[MS-B86bl] CrGa2Ir [Fm-3m]: magnetic moment per atom = 0.79 Bohr magnetons per atom
[PET-MAD-S 1.6 (machine-learned potential)] BiSbTe2Se, neutral Se-on-Sb antisite (next to 1 Se and 5 Te) in a sheet, 20-atom cell, from the pure elements: formation energy = 0.93 eV
[HSE06] Mg4SeSnTe4 [Cm]: mean Te–neighbor distance (4 nearest neighbors) = 2.843 Å, mean Se–neighbor distance (4 nearest neighbors) = 2.745 Å
[HSE06] BMoTa, (001) thin film, around 8 Å in thickness, indices relative to the ordered structure's axes, outermost Mo exchanged for Ni: near-Fermi-level density of states (DOS, window half-width ≈ 0.2 eV) = 0.560 states/eV per atom
[HISS] AgPd4(001) surface [Immm], d_slab = 20.8 Å: WF = 5.14 eV
[r2SCAN] geikielite (magnesium metatitanate) [R-3], In(Ti) center, 1 in every 8 substituted: calculated max. energy gap near EF = 3.692 eV, calculated highest occupied to lowest unoccupied eigenvalue gap = 0.000 eV [experiment: undoped MgTiO3 (geikielite, R-3): band gap = 3.7 eV]
[LDA] B2 YbZn [Pm-3m], Al(Zn) center, 1 in every 16 substituted (remark: doubtful: it includes the strain energy of another functional's geometry): substitutional energy = 0.30 eV
[HSE06] GdB2 [P6/mmm], (11-20) surface, 8.2 Å film: near-Fermi-level density of states (DOS, window half-width ≈ 0.2 eV) = 0.270 states/eV per atom, spin polarisation near the Fermi level = -12.91 %, maximum site-projected spin moment = 7.127 μ_B